Computed values

aluminum (100) (clean starting surface, added fluorine coverage 25.1 nm⁻²), recoil ejection of F from the surface, outermost F atom with 2 F-Al bonds to the surface, recoil along the outward surface normal, 1.27 nm² cell, 0 K; r2SCAN molecular dynamics (remark: this method missed its lab check on differences between elements' cohesive energies; the fragment may still share charge with the slab where its flight was stopped; from the kinematics of one elastic head-on hit from behind, so not a sputtering threshold); lowest helium-ion bombardment energy capable of producing the threshold recoil 16.5 eV; lowest neon-ion bombardment energy capable of producing the threshold recoil 9.48 eV; lowest argon-ion bombardment energy capable of producing the threshold recoil 10.8 eV; lowest krypton-ion bombardment energy capable of producing the threshold recoil 15.7 eV; lowest xenon-ion bombardment energy capable of producing the threshold recoil 21.5 eV; electron energy E$_e$ required to produce the threshold recoil in a head-on elastic collision 76.3 keV